Relaxed structures from a DFT study of these cases:
- Al on Ga's site with added H near the interface of amorphous SiO2 on β-Ga2O3(-201)
- Al on Ga's site near the interface of amorphous SiO2 on β-Ga2O3(-201)

They can include metastable forms and reference structures, such as a clean host or a free molecule. Learned potentials proposed many of the starting structures, and made any amorphous part.

A periodic cell (AlGa59O156Si33, charge +1, net moment 1 μB), relaxed in HSE06:
249
Lattice="10.5862 0 0 0.3246 10.5813 0 0 0 27.0751" pbc="T T T"
Ga 4.111 6.846 0.301
Ga 8.003 0.612 0.362
Ga 10.27 2.915 0.647
Ga 1.762 4.784 0.687
O 9.782 1.137 0.844
O 3.512 5.186 0.854
O 5.825 7.193 0.918
O 8.056 9.421 0.907
O 1.431 3.052 1.123
O 8.978 6.552 1.056
O 2.072 0.34 1.217
Ga 6.387 8.856 1.311
O 10.768 8.902 1.272
O 6.955 1.655 1.415
O 3.049 8.015 1.387
O 4.122 2.402 1.489
O 6.299 4.499 1.476
O 5.149 10.127 1.535
O 9.083 3.877 1.597
O 0.846 5.993 1.703
Ga 4.56 4.112 2.214
Ga 0.157 0.103 2.27
Ga 5.327 1.235 2.327
Ga 7.447 3.254 2.295
Ga 6.585 6.127 2.34
Ga 9.042 8.485 2.277
Ga 2.479 2.119 2.405
Ga 1.494 7.566 2.42
Ga 3.529 9.629 2.404
Ga 9.7 5.485 2.535
O 7.203 8.03 2.979
O 0.789 1.547 3.31
O 1.717 9.33 3.331
O 9.532 10.081 3.262
O 2.983 3.701 3.407
O 5.082 5.703 3.398
O 10.044 7.309 3.419
O 3.482 0.762 3.457
O 5.79 2.894 3.458
O 7.963 5.351 3.458
O 6.362 0.135 3.652
O 8.529 2.309 3.672
O 4.53 8.568 3.69
O 10.72 4.41 3.754
O 2.32 6.565 3.806
Ga 8.037 0.63 4.154
Ga 10.232 2.708 4.188
Ga 1.85 4.844 4.23
Ga 6.191 9.074 4.242
Ga 4.047 6.899 4.262
Ga 1.573 9.424 5.215
Ga 3.426 0.949 5.29
Ga 5.607 3.096 5.256
Ga 7.791 5.231 5.29
Ga 9.96 7.325 5.276
O 5.098 1.431 5.883
O 7.286 3.569 5.886
O 9.471 5.668 5.906
O 1.04 7.791 5.873
O 3.233 9.862 5.869
O 0.084 0.04 6.011
O 7.907 0.725 6.045
O 6.599 6.418 6.032
O 8.752 8.517 5.99
O 2.28 2.15 6.086
O 10.107 2.823 6.072
O 4.46 4.265 6.096
O 1.701 4.935 6.106
O 3.87 7.048 6.117
O 6.034 9.177 6.077
Ga 9.424 10.045 6.993
Ga 6.113 0.375 7.091
Ga 0.716 1.57 7.054
Ga 8.319 2.47 7.066
Ga 2.91 3.686 7.099
Ga 10.522 4.562 7.101
Ga 5.066 5.809 7.09
Ga 2.1 6.685 7.09
Ga 7.221 7.927 7.063
Ga 4.254 8.817 7.124
O 7.634 9.688 8.05
O 9.514 1.227 8.073
O 1.124 3.328 8.14
O 3.302 5.438 8.135
O 0.552 6.1 8.133
O 5.474 7.576 8.108
O 2.701 8.223 8.12
O 4.894 10.372 8.14
O 6.788 1.871 8.182
O 8.958 3.967 8.172
O 1.699 0.507 8.329
O 6.102 4.756 8.335
O 8.26 6.847 8.289
O 10.405 8.974 8.268
O 3.926 2.635 8.382
Ga 9.951 7.29 8.827
Ga 1.514 9.405 8.848
Ga 3.38 0.962 8.937
Ga 5.614 3.088 8.925
Ga 7.786 5.181 8.889
Ga 9.385 1.353 9.898
Ga 7.512 9.774 9.867
Ga 1.012 3.43 9.994
Ga 3.185 5.546 9.98
Ga 5.334 7.694 9.961
O 7.069 8.071 10.441
O 9.184 10.267 10.434
O 4.87 6.007 10.527
O 0.443 1.794 10.576
O 2.676 3.895 10.607
O 9.788 7.306 10.7
O 4.254 8.934 10.721
O 1.321 9.412 10.694
O 3.184 1.128 10.768
O 5.669 3.262 10.792
O 10.433 4.619 10.848
O 7.691 5.291 10.782
O 2.068 6.792 10.754
O 6.212 0.172 11.106
O 8.371 2.366 11.181
Al 8.058 7.054 11.595
Ga 10.229 9.165 11.642
Ga 0.545 6.201 11.665
Ga 2.725 8.38 11.71
Ga 8.873 4.162 11.835
Ga 5.777 4.934 11.829
Ga 1.481 0.711 11.879
Ga 6.442 1.998 12.021
Ga 3.531 2.846 12.018
Ga 4.593 10.491 11.983
O 8.589 8.629 12.484
O 10.381 0.185 12.634
O 6.427 6.615 12.59
O 4.757 1.623 12.735
O 2.902 10.009 12.685
O 4.215 4.464 12.833
O 0.639 7.849 12.832
Ga 7.309 9.851 12.774
Ga 9.18 1.482 12.867
O 1.932 2.318 12.909
O 8.972 5.921 12.858
O 1.452 5.165 12.987
O 3.658 7.297 12.994
O 6.891 3.689 13.159
O 7.513 0.931 13.278
O 9.709 3.172 13.272
O 5.639 9.449 13.276
Ga 3.101 5.712 13.634
Ga 0.862 3.562 13.723
Ga 5.33 7.724 13.766
Si 8.467 6.341 14.385
O 7.236 7.411 14.396
Si 0.496 7.864 14.468
Si 6.956 3.763 14.833
O 1.605 6.83 15.04
O 9.699 7.187 15.018
O 0.816 9.35 14.952
O 7.961 5.009 15.145
O 0.728 4.182 15.429
O 4.73 7.268 15.406
O 7.551 2.419 15.491
O 5.487 3.993 15.507
O 9.247 0.37 15.641
O 3.123 5.148 15.645
Si 1.482 5.48 15.959
Si 0.466 10.417 16.115
O 1.151 1.103 16.31
Si 8.066 1.197 16.409
O 3.211 2.788 16.423
Si 4.162 4.086 16.419
Si 4.804 8.03 16.787
O 6.834 0.299 16.94
O 3.866 9.368 16.865
O 6.349 8.448 17.119
Si 2.115 1.979 17.308
O 0.915 5.926 17.368
O 0.495 9.518 17.44
O 8.863 1.729 17.695
O 4.465 4.57 17.931
O 4.219 7.126 18.01
Si 6.723 9.733 18.025
O 3.047 1.055 18.22
O 8.053 4.136 18.189
O 1.281 2.92 18.331
Si 3.787 10.099 18.321
O 9.123 6.404 18.714
Si 4.852 5.896 18.827
O 6.451 6.12 18.817
Si 10.741 6.254 18.767
Si 8.412 2.719 18.865
O 5.337 10.061 18.852
Si 0.967 9.188 18.951
O 7.959 9.454 19.039
Si 7.874 5.452 19.116
O 2.547 9.457 19.162
O 0.744 7.636 19.298
O 7.052 2.181 19.565
Si 0.6 3.424 19.726
O 0.533 5.035 19.731
O 9.69 2.821 19.841
O 10.508 10.069 19.829
O 4.289 5.871 20.337
Si 8.969 9.759 20.278
O 7.871 4.958 20.652
O 8.071 0.422 21.107
Si 6.923 1.538 21.057
O 1.379 3.042 21.061
O 5.47 0.874 21.281
O 9.088 8.529 21.322
O 3.305 10.271 21.73
Si 4.377 5.57 21.946
Si 7.28 4.332 22.031
O 7.315 2.715 22.086
Si 4.12 0.809 22.167
O 3.521 2.287 22.168
O 5.717 4.7 22.174
Si 2.319 3.327 22.338
O 3.012 4.784 22.34
O 0.876 8.783 22.54
Si 9.818 8.639 22.771
Si 2.154 9.77 22.821
O 4.506 6.858 22.92
O 8.249 4.906 23.177
O 1.182 0.579 23.294
O 9.272 9.987 23.503
O 9.32 7.327 23.578
O 4.538 0.509 23.697
O 1.455 3.089 23.714
O 3.05 9.184 24.025
Si 8.261 6.212 24.129
O 6.729 6.646 24.248
Si 0.914 1.714 24.383
Si 5.216 7.174 24.376
O 5.512 8.756 24.647
Si 4.391 9.886 24.642
O 9.923 1.595 24.731
Si 8.991 0.243 24.881
O 7.676 0.732 25.649
O 8.707 5.797 25.609
O 4.287 6.667 25.581
O 1.662 1.421 25.806
O 9.916 9.715 25.922
O 4.072 10.462 26.124
O 0.221 7.239 26.31
O 1.794 9.375 26.334
Si 2.251 0.168 26.659
O 10.708 4.648 26.72
Si 0.361 8.788 26.694
Si 9.779 6.049 26.763

A periodic cell (AlGa59O156Si33), relaxed in HSE06:
249
Lattice="10.5862 0 0 0.3246 10.5813 0 0 0 27.0751" pbc="T T T"
Ga 4.101 6.846 0.312
Ga 7.993 0.605 0.379
Ga 10.259 2.905 0.67
Ga 1.753 4.776 0.701
O 9.776 1.125 0.847
O 3.505 5.178 0.841
O 5.818 7.188 0.923
O 8.043 9.411 0.911
O 1.426 3.038 1.119
O 8.968 6.545 1.057
O 2.07 0.334 1.22
Ga 6.375 8.85 1.343
O 10.758 8.899 1.274
O 6.938 1.65 1.417
O 3.035 8.01 1.393
O 4.114 2.39 1.497
O 6.288 4.485 1.48
O 5.134 10.122 1.542
O 9.064 3.872 1.596
O 0.83 5.992 1.699
Ga 4.551 4.101 2.226
Ga 0.146 0.089 2.286
Ga 5.315 1.224 2.349
Ga 7.434 3.242 2.314
Ga 6.573 6.114 2.346
Ga 9.03 8.476 2.288
Ga 2.471 2.107 2.416
Ga 1.484 7.555 2.437
Ga 3.521 9.62 2.428
Ga 9.685 5.478 2.548
O 7.196 8.017 2.987
O 0.779 1.54 3.309
O 1.703 9.321 3.338
O 9.521 10.069 3.268
O 2.967 3.696 3.399
O 5.065 5.692 3.392
O 10.03 7.297 3.425
O 3.473 0.754 3.473
O 5.779 2.88 3.47
O 7.947 5.336 3.462
O 6.364 0.108 3.648
O 8.528 2.283 3.665
O 10.715 4.388 3.739
O 4.535 8.546 3.686
O 2.317 6.543 3.799
Ga 8.03 0.612 4.183
Ga 10.221 2.694 4.208
Ga 1.837 4.828 4.247
Ga 4.04 6.883 4.277
Ga 6.188 9.057 4.27
Ga 1.544 9.417 5.237
Ga 3.413 0.931 5.319
Ga 5.596 3.075 5.28
Ga 7.772 5.226 5.305
Ga 9.933 7.319 5.295
O 5.096 1.402 5.883
O 7.284 3.552 5.871
O 9.464 5.646 5.893
O 1.026 7.768 5.859
O 3.217 9.834 5.854
O 0.057 0.031 6.026
O 6.578 6.414 6.029
O 8.726 8.511 5.998
O 7.894 0.712 6.059
O 2.262 2.136 6.099
O 10.095 2.808 6.081
O 4.442 4.248 6.097
O 1.68 4.911 6.109
O 3.85 7.025 6.119
O 6.016 9.162 6.091
Ga 9.388 10.035 7.04
Ga 6.093 0.358 7.14
Ga 0.696 1.557 7.089
Ga 8.299 2.459 7.082
Ga 2.894 3.668 7.126
Ga 10.504 4.545 7.118
Ga 5.053 5.79 7.108
Ga 2.079 6.665 7.094
Ga 7.197 7.923 7.101
Ga 4.231 8.798 7.136
O 9.493 1.218 8.094
O 3.271 5.412 8.128
O 0.53 6.085 8.13
O 5.448 7.549 8.107
O 2.673 8.203 8.109
O 7.608 9.671 8.092
O 4.845 10.36 8.115
O 6.77 1.882 8.166
O 1.098 3.313 8.167
O 8.944 3.953 8.17
O 1.694 0.486 8.333
O 6.101 4.727 8.328
O 8.252 6.814 8.274
O 10.4 8.949 8.261
O 3.919 2.616 8.391
Ga 9.93 7.275 8.839
Ga 7.777 5.159 8.913
Ga 1.503 9.389 8.861
Ga 3.371 0.947 8.973
Ga 5.6 3.071 8.966
Ga 9.348 1.324 9.933
Ga 0.954 3.412 10.041
Ga 3.128 5.515 9.981
Ga 5.302 7.646 9.975
Ga 7.436 9.771 9.964
O 7.035 8.032 10.424
O 9.148 10.238 10.418
O 4.819 5.953 10.48
O 0.41 1.76 10.587
O 2.631 3.87 10.621
O 9.775 7.271 10.692
O 4.207 8.894 10.687
O 1.304 9.394 10.695
O 5.985 0.333 10.815
O 3.145 1.133 10.787
O 5.654 3.246 10.82
O 7.691 5.257 10.785
O 2.024 6.758 10.767
O 10.365 4.561 10.94
O 8.317 2.288 11.258
Al 7.991 7.018 11.604
Ga 10.205 9.153 11.618
Ga 0.487 6.177 11.685
Ga 2.704 8.357 11.727
Ga 5.749 4.93 11.817
Ga 1.483 0.687 11.905
Ga 6.423 1.822 11.944
Ga 4.663 10.442 11.945
Ga 3.537 2.794 12.019
Ga 8.765 4.146 11.976
O 8.606 8.593 12.422
O 10.37 0.158 12.638
O 6.403 6.514 12.586
O 2.936 9.991 12.672
O 4.765 1.584 12.761
O 4.202 4.417 12.834
O 0.675 7.853 12.829
Ga 9.122 1.411 12.912
O 1.923 2.299 12.928
O 8.931 5.984 12.911
O 1.416 5.157 13.015
O 3.656 7.273 12.998
O 6.975 3.709 13.161
O 5.69 9.377 13.181
O 7.486 0.73 13.318
O 9.681 3.105 13.336
Ga 7.472 9.501 13.504
Ga 3.093 5.678 13.585
Ga 0.837 3.537 13.728
Ga 5.391 7.636 13.703
Si 8.393 6.586 14.397
Si 0.541 7.878 14.46
O 7.378 7.864 14.53
Si 6.978 3.875 14.816
O 0.842 9.377 14.944
O 9.762 7.214 15.029
O 7.784 5.262 15.143
O 1.65 6.861 15.057
O 0.746 4.184 15.439
O 4.836 7.248 15.393
O 7.639 2.552 15.503
O 5.49 3.977 15.491
O 9.248 0.407 15.621
O 3.137 5.159 15.64
Si 1.498 5.494 15.94
Si 0.474 10.447 16.09
O 1.14 1.145 16.286
Si 8.088 1.278 16.384
O 3.224 2.803 16.43
Si 4.174 4.102 16.401
Si 4.858 8.039 16.754
O 3.906 9.376 16.831
O 6.846 0.363 16.891
O 6.379 8.493 17.146
Si 2.108 2.007 17.289
O 0.938 5.929 17.363
O 0.501 9.566 17.431
O 8.878 1.744 17.702
O 4.487 4.587 17.919
O 4.251 7.15 17.986
Si 6.741 9.806 18
O 3.014 1.055 18.198
O 8.057 4.15 18.186
O 1.282 2.941 18.329
Si 3.803 10.113 18.28
Si 10.756 6.27 18.746
O 9.136 6.419 18.702
Si 4.864 5.916 18.807
O 6.464 6.14 18.827
O 5.352 10.141 18.822
Si 8.419 2.737 18.866
Si 0.988 9.21 18.928
O 7.981 9.546 19.02
Si 7.887 5.471 19.107
O 2.576 9.447 19.131
O 0.746 7.66 19.275
O 7.059 2.198 19.569
Si 0.604 3.449 19.72
O 0.539 5.061 19.73
O 9.694 2.846 19.845
O 10.544 10.092 19.829
O 4.29 5.892 20.319
Si 8.997 9.803 20.264
O 7.894 4.977 20.646
O 8.113 0.463 21.11
Si 6.941 1.555 21.062
O 1.378 3.062 21.059
O 5.5 0.869 21.303
O 9.09 8.566 21.305
O 3.319 10.271 21.723
Si 4.383 5.585 21.926
Si 7.293 4.355 22.019
O 3.532 2.292 22.131
O 7.321 2.738 22.087
Si 4.13 0.814 22.162
O 5.729 4.723 22.15
Si 2.331 3.332 22.327
O 3.026 4.788 22.329
O 0.876 8.795 22.53
Si 9.816 8.662 22.758
Si 2.158 9.779 22.81
O 4.507 6.865 22.914
O 8.255 4.925 23.173
O 1.189 0.591 23.274
O 9.276 10.005 23.502
O 9.312 7.348 23.56
O 4.514 0.534 23.705
O 1.482 3.088 23.711
O 3.045 9.192 24.02
Si 8.264 6.229 24.128
O 6.728 6.652 24.248
Si 0.933 1.714 24.382
Si 5.216 7.186 24.37
O 5.517 8.772 24.607
Si 4.386 9.892 24.638
O 9.944 1.595 24.736
Si 9.002 0.248 24.891
O 8.716 5.812 25.603
O 4.29 6.697 25.583
O 7.69 0.74 25.658
O 1.689 1.409 25.795
O 9.918 9.703 25.916
O 4.078 10.441 26.13
O 0.224 7.235 26.314
O 1.792 9.371 26.335
Si 2.258 0.157 26.669
O 10.699 4.641 26.724
Si 0.36 8.783 26.702
Si 9.78 6.045 26.772

A periodic cell (AlGa59O156Si33, charge -1, net moment 1 μB), relaxed in HSE06:
249
Lattice="10.5862 0 0 0.3246 10.5813 0 0 0 27.0751" pbc="T T T"
Ga 4.105 6.844 0.31
Ga 7.993 0.603 0.38
Ga 10.261 2.897 0.665
Ga 1.761 4.769 0.693
O 9.781 1.113 0.83
O 3.515 5.168 0.814
O 5.825 7.185 0.903
O 8.045 9.406 0.891
O 8.977 6.539 1.042
O 1.433 3.028 1.097
O 2.079 0.329 1.207
Ga 6.378 8.848 1.342
O 10.762 8.892 1.259
O 6.935 1.653 1.405
O 3.036 8.006 1.381
O 4.116 2.386 1.486
O 6.292 4.481 1.468
O 5.134 10.119 1.528
O 9.067 3.871 1.582
O 0.833 5.988 1.679
Ga 4.557 4.096 2.219
Ga 0.148 0.083 2.287
Ga 5.315 1.22 2.347
Ga 7.438 3.242 2.312
Ga 6.577 6.111 2.336
Ga 9.032 8.471 2.278
Ga 2.474 2.106 2.41
Ga 1.486 7.548 2.435
Ga 3.527 9.614 2.428
Ga 9.688 5.473 2.544
O 7.201 8.008 2.97
O 0.781 1.542 3.294
O 1.706 9.318 3.326
O 9.519 10.064 3.255
O 2.968 3.698 3.383
O 5.064 5.691 3.375
O 10.039 7.291 3.413
O 3.477 0.751 3.463
O 5.779 2.879 3.463
O 7.949 5.326 3.453
O 6.365 0.102 3.636
O 8.53 2.276 3.654
O 0.134 4.383 3.729
O 4.543 8.541 3.678
O 2.323 6.536 3.792
Ga 8.031 0.606 4.183
Ga 10.223 2.689 4.209
Ga 1.84 4.823 4.249
Ga 4.046 6.879 4.278
Ga 6.199 9.048 4.274
Ga 1.543 9.416 5.231
Ga 3.412 0.93 5.313
Ga 5.595 3.074 5.276
Ga 7.772 5.225 5.301
Ga 9.934 7.319 5.288
O 5.094 1.401 5.881
O 7.282 3.551 5.87
O 9.464 5.646 5.891
O 1.027 7.765 5.858
O 3.217 9.832 5.852
O 0.055 0.031 6.019
O 6.575 6.413 6.027
O 8.724 8.51 5.995
O 7.887 0.711 6.059
O 2.26 2.136 6.094
O 10.092 2.81 6.079
O 4.439 4.248 6.093
O 1.679 4.911 6.11
O 3.849 7.025 6.118
O 6.012 9.164 6.096
Ga 9.388 10.034 7.035
Ga 6.091 0.357 7.141
Ga 0.696 1.555 7.084
Ga 8.297 2.458 7.083
Ga 2.893 3.665 7.123
Ga 10.502 4.544 7.119
Ga 5.052 5.788 7.106
Ga 2.077 6.665 7.095
Ga 7.196 7.921 7.1
Ga 4.229 8.799 7.136
O 9.494 1.212 8.088
O 3.27 5.412 8.129
O 0.531 6.082 8.139
O 5.446 7.547 8.11
O 2.674 8.201 8.117
O 7.607 9.668 8.096
O 4.845 10.358 8.124
O 6.771 1.876 8.175
O 1.098 3.311 8.167
O 8.945 3.949 8.179
O 1.69 0.489 8.34
O 6.094 4.728 8.338
O 8.245 6.813 8.282
O 10.396 8.95 8.269
O 3.914 2.619 8.398
Ga 9.926 7.274 8.84
Ga 7.774 5.155 8.918
Ga 1.5 9.39 8.862
Ga 3.369 0.948 8.975
Ga 5.599 3.067 8.97
Ga 9.336 1.337 9.924
Ga 0.944 3.413 10.039
Ga 3.121 5.514 9.976
Ga 5.298 7.649 9.972
Ga 7.432 9.775 9.962
O 7.028 8.037 10.437
O 9.141 10.25 10.434
O 4.808 5.96 10.494
O 0.397 1.764 10.604
O 2.619 3.875 10.635
O 9.766 7.274 10.7
O 4.208 8.895 10.701
O 1.301 9.396 10.702
O 5.983 0.326 10.837
O 3.142 1.136 10.796
O 5.64 3.244 10.832
O 7.679 5.259 10.798
O 2.026 6.757 10.785
O 10.358 4.562 10.954
O 8.306 2.292 11.274
Al 7.987 7.022 11.609
Ga 10.198 9.158 11.619
Ga 0.48 6.179 11.684
Ga 2.7 8.364 11.729
Ga 5.75 4.934 11.814
Ga 1.477 0.688 11.908
Ga 6.416 1.822 11.954
Ga 3.537 2.79 12.014
Ga 8.761 4.146 11.984
Ga 4.659 10.442 11.952
O 8.603 8.593 12.437
O 6.398 6.516 12.603
O 10.368 0.154 12.656
O 2.931 9.993 12.682
O 4.761 1.584 12.776
O 4.204 4.413 12.844
O 0.667 7.853 12.838
Ga 9.118 1.412 12.899
O 1.924 2.299 12.941
O 8.922 5.988 12.925
O 1.402 5.163 13.031
O 3.646 7.283 13.016
O 6.969 3.715 13.18
O 5.68 9.383 13.204
O 7.485 0.735 13.343
O 9.674 3.105 13.352
Ga 7.467 9.506 13.508
Ga 3.087 5.675 13.556
Ga 0.832 3.534 13.729
Ga 5.385 7.638 13.707
Si 8.385 6.593 14.404
Si 0.534 7.877 14.464
O 7.372 7.871 14.546
Si 6.977 3.884 14.826
O 9.756 7.218 15.043
O 0.841 9.376 14.954
O 1.643 6.867 15.073
O 7.781 5.271 15.162
O 4.837 7.25 15.405
O 7.638 2.564 15.525
O 5.49 3.981 15.509
O 0.749 4.178 15.45
O 9.243 0.402 15.64
O 3.135 5.164 15.659
Si 1.497 5.494 15.941
Si 0.472 10.446 16.093
O 1.137 1.146 16.294
Si 8.085 1.282 16.389
O 3.228 2.8 16.443
Si 4.17 4.107 16.407
Si 4.856 8.043 16.76
O 3.907 9.381 16.84
O 6.839 0.372 16.901
O 6.375 8.498 17.162
Si 2.103 2.01 17.292
O 0.935 5.926 17.369
O 0.506 9.567 17.437
O 8.874 1.74 17.713
O 4.485 4.587 17.93
O 4.25 7.157 17.997
Si 6.737 9.815 18.006
O 3 1.056 18.211
O 8.059 4.154 18.19
O 1.278 2.945 18.333
Si 3.8 10.117 18.287
Si 10.753 6.272 18.745
O 9.133 6.425 18.705
Si 4.862 5.917 18.808
O 6.462 6.143 18.831
O 5.349 10.152 18.83
Si 8.417 2.74 18.869
Si 0.991 9.209 18.932
O 7.979 9.554 19.025
Si 7.886 5.475 19.108
O 2.578 9.442 19.139
O 0.743 7.661 19.281
O 7.055 2.207 19.576
Si 0.6 3.454 19.722
O 0.53 5.065 19.736
O 10.549 10.095 19.831
O 9.69 2.85 19.851
O 4.291 5.891 20.322
Si 9.001 9.808 20.264
O 7.893 4.981 20.647
O 8.122 0.471 21.108
Si 6.947 1.558 21.066
O 1.374 3.069 21.06
O 5.51 0.864 21.309
O 9.092 8.568 21.3
O 3.327 10.27 21.712
Si 4.388 5.585 21.927
Si 7.297 4.357 22.022
O 3.537 2.296 22.103
O 7.326 2.74 22.092
Si 4.132 0.816 22.156
O 5.731 4.718 22.151
Si 2.336 3.331 22.324
O 3.031 4.788 22.331
O 0.882 8.795 22.517
Si 9.822 8.664 22.754
Si 2.163 9.779 22.8
O 4.516 6.868 22.904
O 8.262 4.925 23.17
O 1.196 0.595 23.253
O 9.322 7.345 23.547
O 9.281 10.007 23.49
O 4.501 0.55 23.703
O 1.495 3.083 23.708
O 3.051 9.191 24.006
Si 8.274 6.231 24.127
O 6.738 6.657 24.232
Si 0.944 1.706 24.377
Si 5.227 7.194 24.361
O 5.531 8.783 24.567
Si 4.39 9.893 24.629
O 9.954 1.589 24.722
Si 9.011 0.243 24.888
O 7.698 0.736 25.649
O 8.725 5.813 25.596
O 4.302 6.714 25.571
O 1.71 1.394 25.776
O 9.933 9.692 25.893
O 4.089 10.427 26.122
O 0.232 7.23 26.293
O 1.8 9.364 26.318
Si 2.268 0.145 26.666
O 10.709 4.636 26.704
Si 0.37 8.775 26.694
Si 9.796 6.039 26.768
